crystal & symmetry & system & theory & remark & result \\
\hline
CaS2 (calcium disulfide) & Immm, orthorhombic & - & DFT-PBEsol & without LO-TO splitting & top optical phonon 416 cm⁻¹ \\
IrSbTe & P213 & - & PET-OMAD-S (machine-learned potential) & - & longitudinal speed of sound in a polycrystal 4.529 km/s; transverse speed of sound in a polycrystal 2.611 km/s; elastic Debye temperature 308.1 K \\
KLi2CuO2 & I4/mmm, tetragonal & - & DFT-HSE06 & doubtful: it includes the strain energy of another functional's geometry & energy of formation -1.30 eV per atom \\
In2Al2AsSb3 & Pmm2, orthorhombic & - & TM & doubtful & mean electron mass 0.14 electron masses \\
WTi2Si6 & C222, orthorhombic & - & DFT-r2SCAN & - & bulk modulus 177 GPa \\
NiCu2Sn4 & C2/m, monoclinic & uniaxial strain ε = +1% along [001] & r2SCAN+rVV10 & - & theoretical band gap 0.00 eV \\
SnPbGeSi & I212121, orthorhombic & - & DFT (LDA) & doubtful: it includes the strain energy of another functional's geometry & energy of formation 0.19 eV per atom \\
Sn2Ge2Te3Se5 & P1, triclinic & - & HISS & - & hole mass (harmonic mean over directions) 0.421 m_e; energy of mixing from SnGeSe4 and SnGeTe4 in the P-42c structure 6.761 meV/atom \\
Lu2IrNi3 & R-3m & - & TM & doubtful: it includes the strain energy of another functional's geometry & energy of formation -0.57 eV per atom \\
PdAu2InSb & P3m1, trigonal & - & PBEsol+DMFT & - & largest lasting moment of a d shell in the paramagnet 0.013 μB; largest instantaneous moment of a d shell 0.677 μB; mass enhancement of the quasiparticles 1.005 \\
BaSr2Te3 & P-3m1, trigonal & - & PET-OMat-S (machine-learned potential) & - & volume 40.1 Å³ per atom \\
BaZnSi3 & I4mm, tetragonal & - & WC & - & density of states within about 0.2 eV of the Fermi level 0.321 states/eV per atom \\